Computed values

We ran DFT-PBEsol on a ZrTaSi(001) slab (I4/mmm, No. 139) (21.9 Å thin film) and found that its calculated bandgap is 0.00 eV.